DFT results

Ti2GaN (P63/mmc) by DFT (r2SCAN) → interband contribution to ε$_2$ at 3 eV 13, interband contribution to ε$_2$ at 5 eV 14